We ran r2SCAN+rVV10 on Au₂ScLi in #225 and found that its heat of formation is -0.7 eV/atom.

When a (211)-oriented Pt₃Si surface in #140 is calculated with r²SCAN, the work function φ is 5.3 eV.